Bi1 Ca1 O3 [R3, No. 146] | r²SCAN | ion-clamped dielectric constant (r²SCAN): 4.70